Calculated properties

At the B2GP-PLYP-D3(BJ)//ωB97X-D3(BJ) level, the reaction GeF(OH)(g) + e⁻ → Ge(OH)(g) + F⁻(g) (remark: not checked against measurements) shows a minimum energy thermochemically required for the reaction at 0 K of 2.30 eV. According to TASK, LiRhAl2 (Fm-3m) (remark: not checked against measurements) has an areal ballistic conductance for transport normal to the (001) plane of 0.896 ×10¹⁵ S/m², an areal ballistic conductance for transport normal to the (110) plane of 0.886 ×10¹⁵ S/m², an areal ballistic conductance for transport normal to the (111) plane of 0.900 ×10¹⁵ S/m² and an average Sharvin conductance per unit area over all plane orientations of 0.895 ×10¹⁵ S/m². At the HSE06 ΔSCF on r2SCAN geometries level, S on O's site next to a vacancy of Si in α-quartz SiO2 (P3221) (charge -2, atom: O with 1 Si at 1.62 Å and 1 S at 1.71 Å, 1.4 Å from the defect) (remark: such values missed their lab check) shows an O 1s BE shift vs. pristine crystal of -2.23 eV. At the transition-state theory on RPBE with PBEsol's prefactor level, a lone rhodium adatom at a close-packed Rh(100) step (remark: the same calculation in r2SCAN+rVV10 missed its lab check on barriers) shows a jump rate per path over the step edge to the lower terrace at 25 °C of 1.6e-08 s⁻¹, a jump rate per path over the step edge to the lower terrace at 100 °C of 0.00019 s⁻¹, a jump rate per path over the step edge to the lower terrace at 250 °C of 8.3 s⁻¹ and a jump rate per path over the step edge to the lower terrace at 400 °C of 3100 s⁻¹. At the rev-vdW-DF2 level, surface-bound CN on the mixed Co/Si-terminated (100) plane of CoSi (cell cross-section 1.17 nm^2) (remark: not checked against measurements; the surface itself rearranges; at best metastable in rev-vdW-DF2; may be far too high, as forms that rebuild the surface were set aside) shows a ΔE_f per adsorbate at θ = 11.9 nm⁻² (ref. CH₄(g), NH₃(g), H₂(g)) of 3.02 eV. At the ωB97M(2) with measured sublimation enthalpies and rev-vdW-DF2's formation energy of the solid level, the reaction TiI4(g) + 3/5 [AlI3]2(g) + 7/2 H2(g) → TiAl(s) + 1/5 AlI3(g) + 7 HI(g) (remark: the same calculation in ωB97M-V missed its lab check) shows a 298 K reaction enthalpy of 6.86 eV. According to rev-vdW-DF2//r2SCAN+rVV10, a full inhibitor layer of butanethiol (bound by BuSH → C4H9S* + ½ H2) on clean (0001) surface of ruthenium (1.57 nm² slab cell, inhibitor loading 5.7 molecules/nm²) (remark: r2SCAN+rVV10 missed its lab check on layers' densities and losses) has an average reaction energy per molecule of -2.21 eV and a ΔE for re-adding the most weakly bound molecule to the layer of -1.92 eV. At the LDA level, layered hexagonal (held flat) Zn0.67Mg0.33O with uncompensated vacancies on 2.08% of the O sites (0 GPa, Zn₃₂Mg₁₆O₄₇ quasirandom supercell, single configuration) (remark: not checked against measurements) shows a unit-cell dimension a of 3.396 Å and a c lattice parameter of 4.299 Å.